r2SCAN+rVV10 predicts that a surface Ni atom (bonded to 5 Si, and to C and Al of the adsorbate; 0.2 Å above the adsorbate-free surface's top heavy atom) beside intact adsorbed AlMe3 on clean (010)-oriented NiSi surface (Pnma convention, b shorter than a and c) (adsorbed at an areal density of 0.89/nm²) (remark: the thin slab distorts; the surface is metastable, as it has a lower form; at best metastable, as a reacted form is lower) has a distance from Ni to its nearest bonded Si neighbour of 2.33 angstrom, a distance from Ni to its farthest bonded Si neighbor of 2.59 angstrom, a length of the Ni-C bond to the adsorbed species of 2.15 angstrom and a length of the Ni-Al bond to the adsorbed species of 2.40 angstrom.